DFT results

r2SCAN run on Li2Mg2SiTe [R-3m], carriers: holes, per-atom: 0.1 finished: superconducting Tc at 0.1 holes/atom (r2SCAN) = 0.0 K, superconducting critical temperature Tc at a hole doping of 0.1 per atom (anisotropic theory, r2SCAN) = 0.0 K, electron-phonon coupling strength calculated with r2SCAN at a hole concentration of 0.1 per atom = 0.27, Allen–Dynes log-average phonon frequency (0.1 holes/atom, r2SCAN) = 19.4 meV
r2SCAN run on Si2Se3 [#5], carriers: holes, per-atom: 0.1 finished: superconducting Tc at 0.1 holes/atom (r2SCAN) = 0.7 K, superconducting critical temperature Tc at a hole doping of 0.1 per atom (anisotropic theory, r2SCAN) = 0.8 K, electron-phonon coupling strength calculated with r2SCAN at a hole concentration of 0.1 per atom = 0.44, Allen–Dynes log-average phonon frequency (0.1 holes/atom, r2SCAN) = 13.0 meV